Computed values

Formula & Symmetry & Functional & Result \\
\hline
In1 Mg2 Zn1 & P4/mmm & r²SCAN & mean Mg Bader volume 7.4 Å^3; mean Zn Bader volume 28.2 Å^3; mean In Bader volume 37.1 Å^3 \\
Cl2 O1 Ru1 & Immm & r²SCAN+rVV10 & mean Ru Bader volume 12.0 Å^3; mean O Bader volume 12.4 Å^3; mean Cl Bader volume 24.1 Å^3 \\
Al4 Cu1 Ga1 Se8 & P-42m & r²SCAN & mean Cu Bader volume 15.4 Å^3; mean Ga Bader volume 14.6 Å^3; mean Al Bader volume 6.5 Å^3; mean Se Bader volume 34.7 Å^3 \\
Cd1 I6 Tl4 & P4/mnc & r²SCAN+rVV10 & mean Tl Bader volume 30.9 Å^3; mean Cd Bader volume 18.8 Å^3; mean I Bader volume 43.3 Å^3 \\
Cl6 Cs1 Ti1 Zn1 & C2 & r²SCAN+U+rVV10 & mean Cs Bader volume 38.6 Å^3; mean Zn Bader volume 10.2 Å^3; mean Ti Bader volume 9.5 Å^3; mean Cl Bader volume 30.7 Å^3 \\
Hf5 Ti1 Zn4 & P4/mmm & r²SCAN & mean Hf Bader volume 18.2 Å^3; mean Ti Bader volume 14.8 Å^3; mean Zn Bader volume 19.1 Å^3 \\
LaZnGa2 & Cmcm & r²SCAN & mean La Bader volume 22.7 Å^3; mean Zn Bader volume 18.5 Å^3; mean Ga Bader volume 21.3 Å^3 \\
F10 Nb1 P1 & P-1 & r²SCAN+rVV10 & mean Nb Bader volume 9.0 Å^3; mean P Bader volume 2.2 Å^3; mean F Bader volume 14.0 Å^3 \\
Cl3 Na1 V1 & C2/c & r²SCAN+U & mean Na Bader volume 9.3 Å^3; mean V Bader volume 11.6 Å^3; mean Cl Bader volume 31.0 Å^3 \\
BiCrO3 (bismuth chromite) & P2_1/c & r²SCAN+U & mean Bi Bader volume 19.0 Å^3; mean Cr Bader volume 7.6 Å^3; mean O Bader volume 12.0 Å^3 \\
Cu1 Ga3 Nd1 & I4mm & r²SCAN & mean Nd Bader volume 20.4 Å^3; mean Cu Bader volume 16.3 Å^3; mean Ga Bader volume 18.3 Å^3 \\
Bi2MgSnO6 & P21/c & r²SCAN & mean Bi Bader volume 17.0 Å^3; mean Mg Bader volume 4.7 Å^3; mean Sn Bader volume 9.7 Å^3; mean O Bader volume 13.2 Å^3 \\